Computed values

compound; space group; case; method; average outward breathing displacement of the defect's nearest neighbours [angstrom]; largest atomic shift in the host crystal [angstrom]
HfZrTi2Si8; Pmm2; neutral Zr on the Hf site (ZrHf), cell size N_atoms = 48; r2SCAN meta-GGA; 0.011; 0.014